V_O in a-In-Ga-Zn-O (In:Ga:Zn = 1:3:2), N = 168 atoms, sample 8
functional: DD-PBE0 + transition-state theory with r2SCAN prefactors
remark: a learned potential made the glass; not checked against measurements
E_a of defect diffusion in charge state +2, 100–400 °C: 1.59 eV
lg(D_0 / cm² s⁻¹), charge state +2, Arrhenius fit over 100–400 °C: -0.9

HfO₂-on-SiO₂ dielectric stack on the (110) surface of silicon, Si atom (bonded to 3 Si at 2.37 to 2.39 Å; 3.8 Å from the defect's centre; 0.3 Å into the Si from the Si/SiO2 interface at the channel's lower face) at interstitial H (charge -1; 2.3 Å into the amorphous SiO2 from the SiO2/HfO2 interface nearest the channel's lower face) in a stack
functional: PBEsol ΔSCF on HSE06 geometries
remark: atoms' shifts narrowly missed their lab check; one small model of the interface; a bond of the stack has broken; the frozen core made Si's shifts 12% too large in test molecules
Si 2p binding energy shift with respect to the average in the interior of defect-free silicon: -1.15 eV
Si 2p core-level shift in the initial-state approximation, relative to the average for atoms inside the silicon in the absence of the defect: -1.17 eV
Si 2p XPS shift, screening part (ref. average peak position inside defect-free silicon): 0.02 eV

a-SiO₂ with an OH site density of 4.1 sites/nm², bis(cyclopentadienyl)ruthenium adsorbed on a full inhibitor layer of bis(dimethylamino)dimethylsilane (bound by SiMe2(NMe2)2 + H* → SiC4H12N* + C2H7N; 2.1 per nm²), less one molecule per cell,, supercell area of 1.45 nm²
functional: r2SCAN+rVV10
remark: one patch of a glass that a learned potential made; the reference layer relaxed to a lower form; the slab has a lower form
closest H···O contact, H of the molecule to O of the surface: 2.36 Å
Ru height of the precursor above the pristine layer's top heavy atom: -0.3 Å
net Bader charge on the adsorbed molecule: 0.01 e

an extra Ba atom in hydrogenated amorphous silicon nitride (SiN:H) with 20% H, charge 0, mean over cells
functional: r2SCAN
remark: the glass is a bond-switching model
QTAIM charge of Ba at the transition state of migration: 1.52 e
M_tot at the migration TS: 0 μ_B
minimum Ba–neighbour separation at the saddle point of the migration path: 2.32 Å
strain energy of the glass at the transition state of migration: 7.50 eV

cubic tantalum carbide in No. 225, 1/2[1-10](111) slip
functional: LDA on r2SCAN geometries
remark: not checked against measurements
γ_usf, relaxed parallel as well as perpendicular to the slip plane: 1761 mJ/m²

B4 zinc oxide, v_Zn–Sn_Zn, charge +2, spin 1, about Cs symmetry, nucleus: Zn with 4 O at 1.94 to 2.02 Å, 2.02 Å from the atom with the most spin, mean of 2 alike
functional: HSE06
zinc-67 nuclear quadrupole coupling constant (NQCC): 18.7 MHz
EFG asymmetry (V_xx − V_yy)/V_zz: 0.10
site spin magnetisation (Voronoi-cell integration): 0.007 electrons
integrated s spin density inside the atomic PAW sphere: -0.004 electrons
local p-channel spin population (PAW-sphere projection): -0.006 electrons
d contribution to the site's PAW-sphere spin magnetisation: 0.017 electrons

Si(110) with all other surface sites terminated by H, reaction GeH3SiH3(g) → GeH2SiH3* + H* (dissociative adsorption) at two bonded surface atoms (bare Si and bare Si), simulation cell of area 1.25 nm²
functional: transition-state theory on rev-vdW-DF2//r2SCAN+rVV10
remark: r2SCAN+rVV10 missed its lab check on barriers
log10 of the number of barrier crossings per second per free site from the gas at 1 Torr and 400 °C: 2.0
log10 of the number of barrier crossings per second per free site from the gas at 1 Torr and 600 °C: 1.9
log10 of the number of barrier crossings per second per free site from the gas at 1 Torr and 800 °C: 1.8
log10 of the number of barrier crossings per second per free site from the gas at 1 Torr and 1000 °C: 1.8
base-10 logarithm of the forward reaction rate constant (s⁻¹) from the adsorbed complex at 400 °C: 9.7
base-10 logarithm of the forward reaction rate constant (s⁻¹) from the adsorbed complex at 600 °C: 10.3

SiGe (F-43m) with Al replacing 3.7% of the Si atoms (8.7×10²⁰ cm⁻³), ordered alloy supercell, periodic charge-neutral doping, pristine r2SCAN lattice constants, SOC not included
functional: HSE06 on r2SCAN geometries
remark: this method missed its lab check
calculated doping-induced change in the separation of the host-like conduction and valence band edges: -0.105 eV